At the DFT-r2SCAN level, Ca2SnPtO6 [C2/m] shows an orientationally averaged effective hole mass (harmonic average) of 2.919 mₑ, a G_VRH of 78.72 GPa, a VRH Young's modulus of 202.6 GPa, a highest zone-center phonon frequency of the computed cell of 699.5 cm-1, a mixing enthalpy with respect to Cmcm CaPtO₃ and Cmcm CaSnO₃ of 10.44 meV per atom and a ν_VRH of 0.287. At the DFT-PBEsol level, AuBiS₂ [R-3m, No. 166] ((0001) plane strained biaxially by -0.75%) (remark: without LO-TO splitting) shows a highest phonon wavenumber at q = 0 (without LO–TO splitting) of 396 cm-1. According to MS-PBEl, Mg₄ZnCd₃In₄ [P-43m, No. 215] has a calculated band gap of 0.00 eV. At the DFT-PBEsol level, Sc₂ZrIn [P4/mmm, No. 123] shows a compression modulus of 77 GPa. At the AM05 level, AgZn₂InSe₄ [I-42m, No. 121] ((001) plane strained biaxially by -4.5%) shows a mean atomic volume of 24.7 Å³/atom. According to DFT-HSE06, LaGe₅ [Immm, No. 71] ((100) plane strained biaxially by +2.25%) has a lowest zone-centre optic mode frequency (negative when imaginary) of 74.44 cm-1. According to DFT-PBEsol, ScHfP2 [P4/mmm] has a bulk resistivity × MFP, directional mean of 13.03 10⁻¹⁶ Ω m², a ρ0λ within the basal plane of 13.26 10⁻¹⁶ Ω m², a bulk resistivity × MFP, c direction of 12.57 10⁻¹⁶ Ω m², a ν_VRH of 0.244, a longitudinal wave speed cL in a polycrystal of 5.947 km/s and an aggregate shear-wave velocity VS of 3.462 km/s. At the DFT-r2SCAN level, Na₂LiFe₃O₆ [C2/m, No. 12] (remark: doubtful: the cell and its end members may not have kept one structure) shows a mixing enthalpy with respect to R-3m NaFeO₂ and R-3m LiFeO₂ of 16.95 meV per atom. At the DFT-HSE06 level, Y₂RuNi [P4/mmm, No. 123] (remark: without LO-TO splitting) shows a highest phonon wavenumber at q = 0 (without LO–TO splitting) of 227 cm-1. According to DFT-PBEsol, Ca2CN2Cl2 [C2/m] (remark: without LO-TO splitting) has a highest phonon wavenumber at q = 0 (without LO–TO splitting) of 2061 cm-1. At the DFT-r2SCAN level, B₃PAsSb [P3m1, No. 156] shows a compression modulus of 133 GPa. At the SCAN+rVV10 level, NbTiRuC [P-6m2, No. 187] shows a density of electronic states g(E) within roughly 0.2 eV on either side of the Fermi level of 0.541 states/eV per atom.